First-principles data

r²SCAN+rVV10 predicts that a free-standing (001) slab of monoclinic (P21/c) Hf₀.₅Zr₀.₅O₂ with 6 cation layers (Hf and Zr planes in alternation, 2×1 cell, bare slab, 2 La substituted for Hf and 1 O vacancy per 53 Å² cell, dopants in the next-to-surface cation layer of the pre-doping lower-vacuum-level face) (remark: not checked against measurements; the doped film is only metastable) has an avg. effective CN of La of 6.25, a mean distance from La to its bonded neighbours of 2.434 Å, an average q_Bader(La) of 2.13 e, a nearest-neighbor La–La distance of 3.68 Å, a distance from the O vacancy to the nearest La atom of 1.66 Å and a mean change in the vectors of bonds distant from the dopant sites of 0.05 Å. HSE06 predicts that gallium vacancy in the vicinity of the interface between a pseudomorphic In₀.₅Ga₀.₅As layer and InP(001) (in In₀.₅Ga₀.₅As, 2.3 Å from interface 1, bonded to 4 As atoms) (remark: one site in one model; shallow levels aren't counted; the defect moves or rebonds away from this site) has a sole stable charge state within the In₀.₅Ga₀.₅As band gap of 1 e. RPBE on rescaled rev-vdW-DF2 geometries predicts that H substituting for one Si atom at a depth of 5.0 Å in Si/Ti-terminated TiSi(210) (axes b < c < a, H sits at the side of the vacancy, whose formation is included) (remark: the same calculation in rev-vdW-DF2 missed its lab check on pure metals) has an E_f(H_Si) with μ_H = ½ E(H₂, g) and μ_Si from bulk Si of 1.87 eV. PBEsol with a finer k-mesh on r²SCAN+rVV10 geometries gives (001)-oriented polar orthorhombic Hf₀.₅Zr₀.₅O₂ (space group Pca2_1) between short-circuited (110)-oriented tungsten electrodes (t = 8 cation planes, ordered alloy, bcc W lattice-matched to the film by strain, abrupt single-domain model, P counted from cubic fluorite and pointing bottom to top, interstitial O between planes 7 and 8 (cation planes, from the bottom), one per 79 Å² of interface, uncharged cell) (remark: not checked against measurements) a formation energy of the added O, relative to O₂ at 0 K, uncorrected of -2.40 eV. PBE0-D3(BJ)//ωB97X-D3(BJ) predicts that the gas-phase ligand exchange HfHI3 + SiH4 → HfH2I2 + SiH3I (remark: not checked against measurements; the saddle lies below the separated products) has an enthalpy of activation at 298 K (singlet pathway, from separated reactants) of 70.3 kJ mol⁻¹. r²SCAN + T-matrix gives a Fe dopant on a Si site in zinc blende silicon carbide (charge state +2, 2 unpaired electrons) (remark: not checked against measurements; the defect's scattering is probably a little low; a charged defect's resonance can depend on the cell's size; leaves out scattering by the defect's spin or reorientation) a f_res,min from the phonon scattering phase shifts, sharp or broad resonance of 7.2 THz. HSE06 on r²SCAN+rVV10 geometries predicts that the NbOI₂-type NbOCl₂ monolayer (+4% uniaxial strain, halogen-bridged axis, chain axis fixed, relaxed from polar start) (remark: not checked against measurements) has a calculated Eg of 1.69 eV. LAK on r²SCAN geometries predicts that an O atom (bonded to 1 In and 2 Ga; 2.64 Å from the defect) at an O vacancy with one H 3.7 Å away (charge +1; as H on metal; the missing O was bonded to 3 In and 2 Zn; the metals nearest to the vacant site are Zn at 2.2 Å, In at 2.2 Å, In at 2.3 Å, In at 2.5 Å and Zn at 2.5 Å) in amorphous indium gallium zinc oxide with an atomic ratio of In:Ga:Zn = 2:1:3 (remark: such values missed their lab check; a learned potential made the glass) has a nuclear quadrupole coupling constant C_Q of ¹⁷O of 4.70 MHz. RPBE on r²SCAN geometries predicts that a Cd dopant on an Os site in AlOs (Pm-3m) (element-rich limits at μi = μi(pure element) or where a vacancy formation energy reaches zero, other compounds neglected) (remark: not checked against measurements) has a Cd impurity formation energy in the Os-rich limit, referenced to bulk Cd of 1.18 eV and a Cd impurity formation energy in the Al-rich limit, referenced to bulk Cd of 0.46 eV. RPBE-D3//r²SCAN+rVV10 gives MoO₂Cl₂ on the clean TiO₂-terminated tetragonal SrTiO₃(001) surface (0.83 intact molecules per nm²) (remark: not checked against measurements; the real surface's reconstruction is left out; at best metastable, as a reacted form is lower in r2SCAN+rVV10) an adsorption energy E_ads (negative = exothermic) of -2.35 eV. r²SCAN-D4/SMD//B3LYP-D4 with no outer waters predicts that the aqueous conversion of [MoOF(OH)3(H2O)]⁻ (distorted octahedral, doublet) to [MoOF(OH)3]⁻ (square pyramidal, doublet) (balanced with H2O(l)) (remark: not checked against measurements) has a Gibbs energy change under standard-state conditions at 25 °C of -15.8 kJ mol⁻¹. CCSD(T)//ωB97X-D3(BJ) gives the gas-phase reaction e + WOCl₄(AsH₃) → WCl₄(AsH₃) + O⁺ + 2e (remark: not checked against measurements; some of this molecule's thresholds have a large triples correction) a 0 K thermochemical limit for the reaction of 19.39 eV. r²SCAN+rVV10 predicts that In cluster with 6 atoms on Pt(111) (unreacted adsorbed state) (remark: this method missed its lab check; a larger cell may hold a lower, longer shape; the program warned about an electronic state) has an energy change on going from the flat-lying to the heaped or upright form of 1.40 eV. LAK on r²SCAN geometries gives an O atom (bonded to 2 In and 2 Zn; 3.11 Å from the defect) at interstitial H (charge -1; as H on metal; nearest metals In at 1.9 Å, In at 2.1 Å, Ga at 2.3 Å, Ga at 2.6 Å and In at 2.8 Å) in amorphous indium gallium zinc oxide with an atomic ratio of In:Ga:Zn = 10:1:1 (remark: such values missed their lab check; a learned potential made the glass; usually not the lowest form at this charge; the sign means little, as η is near 1) a nuclear quadrupole coupling constant C_Q of ¹⁷O of -2.74 MHz. HSE06 gives Hf on In's site next to interstitial O in InGaZnO4 (P2/m) (with its cations ordered, on the In site with 6 O neighbours at a mean 2.19 Å, net spin 1 μB at charge +2 and 0 μB at charge +1) a trap level Et − Ev (+2/+1) of 0.53 eV and a trap depth Ec − Et (+2/+1) of 2.49 eV. binary-encounter-Bethe (BEB) theory on G0W0 levels//ωB97X-D3(BJ) gives gaseous SiH(NsBu2) (name: (di-sec-butylamido)hydridosilicon) (remark: this method missed its lab check) a maximum total electron ionization cross section σ_max of 29.8 Å². PBEsol on HSE06 geometries gives a Fe dopant on a La site in hexagonal lanthana (P-3m1) (charge +3, spin 2, about C1 symmetry, nucleus: Fe with 4 O at 1.70 to 1.73 Å, part of the defect and with the most spin) (remark: this charge is never the stable one; a lower, rearranged state exists; not a gapped ground state in this method) a site spin magnetisation (Voronoi-cell integration) of 2.134 electrons. rev-vdW-DF2 predicts that N adatom on a freestanding GaS monolayer (remark: the same atoms are lower as another defect; not checked against measurements) has a binding energy of the free neutral atom to the sheet (positive if bound) of 1.78 eV. PBEsol predicts that the band of the bend of SiH bonded to Ge and two Si (2 modes per cell) beside the reacting site before the step SiH3CH3(g) → SiH2CH3* + H* (at two bonded surface atoms (bare Ge and bare Ge)) on otherwise H-terminated Si(110) (cell area 1.3 nm²) (remark: not checked against measurements; rough, from few k-points) has an in-plane infrared intensity Ix + Iy per cell of 510 km/mol. transition-state theory with Eckart tunneling on PW6B95-D3(BJ)//ωB97X-D3(BJ) predicts that the gas-phase reaction Al(CH₃)₂Cl + PH₃ → Al(CH₃)₂(PH₂) + HCl (remark: the same calculation in ωB97M-V missed its lab check on rates) has a log10 of the bimolecular rate constant in cm³/(molecule·s) at 100 °C (high-pressure limit) of -28.4, a log10 of the bimolecular rate constant in cm³/(molecule·s) at 200 °C (high-pressure limit) of -25.2, a log10 of the bimolecular rate constant in cm³/(molecule·s) at 300 °C (high-pressure limit) of -23.1 and a log10 of the bimolecular rate constant in cm³/(molecule·s) at 400 °C (high-pressure limit) of -21.5. B2GP-PLYP-D3(BJ)//ωB97X-D3(BJ) predicts that the gas-phase dissociative electron attachment e⁻ + VCpF → VF + Cp⁻ (remark: not checked against measurements) has a 0 K thermochemical limit for the reaction of 2.82 eV. DD-PBE0 on HSE06 geometries gives a complex of a S dopant on a N site and a Ge dopant on an Al site in 2H-aluminum nitride (charge -1, spin 1/2, about Cs symmetry, nucleus: Ge with 2 N at 2.00 Å, 1 S at 2.52 Å and 2 Al at 2.58 Å, part of the defect and with the most spin) an e²qQ/h of ⁷³Ge of 67.1 MHz and a site spin magnetisation (Voronoi-cell integration) of 0.410 electrons. r²SCAN predicts that a free-standing 0.66 nm diameter [2-1-10] nanowire of Ni2Al3 (P-3m1) (10 atoms per repeat, as Al6Ni4) has an electronic density of states at the Fermi energy, N(EF) of 0.576 states/(eV atom). r²SCAN on HSE06 geometries gives a complex of a vacant O site and a Sc dopant on a Hf site in ordered Hf₀.₅Zr₀.₅O₂ (Pc) (polar orthorhombic phase, Hf and Zr in alternate (001) planes, charge +2, spin 1/2, on the O site with 2 Hf and 1 Zr at a mean 2.11 Å, about C1 symmetry, nucleus: O with 2 Zr at 2.02 to 2.30 Å and 1 Hf at 2.11 Å, 2.54 Å from the atom with the most spin) a site spin magnetisation (Voronoi-cell integration) of 0.136 electrons.